DFT results

With r2SCAN with independent particles and HSE06's gap, at 470 nm, we obtain for STAS (Sr3Al3TaSi2O14) (gap: HSE06, wavelength: 470, thickness: 500) a refractive index at 470 nm, if that lies below the direct gap of 1.751 and a birefringence at 470 nm, if that lies below the direct gap of 0.020.